With r2SCAN molecular dynamics, we obtain for the nitrogen recoil atom in Si3N4 (β-Si3N4 structure, on a threefold axis, bonded to 3 Si, 182-atom cell at 0 K, kicked about 3° off [10-10], 6° from pointing at a bonded neighbour, on a line that passes 0.2 Å from the Si atom 1.7 Å ahead, one trajectory after a recoil of 46.9 eV) a residual N vacancy count of 1, a residual Si vacancy count of 0.00, a final count of defect atoms (interstitials + shifted atoms + antisites) of 3, a N_repl (same-species replacements) of 0.00 and a final PKA displacement of 2.0 angstrom.